First-principles data

Task: estimate the HSE06 on r2SCAN+rVV10 geometries result for polar o-ZrO₂ with 6.25% of the cations replaced by Si (coherent with the (001) plane of the polar phase at +2% biaxial strain, in its own most stable orientation, one SQS supercell (Zr₃₀Si₂O₆₄)) (remark: not checked against measurements; the best-oriented polar phase is strongly distorted).
Answer: energy difference ΔE w.r.t. the monoclinic (m) film 68.3 meV per formula unit